| Formula | Case | Theory | Remark | Transition level above valence band of amorphous InGaZnO4 (0/-1) [eV] |
|---|---|---|---|---|
| In on Si's site near the interface of amorphous SiO2 on amorphous InGaZnO4 (model 2) | 3.0 Å into the amorphous SiO2 from interface 1, at a site bonded to 4 O | TASK | one site in one model; one charge is only metastable; the same calculation in HSE06 missed its lab check | -0.06 |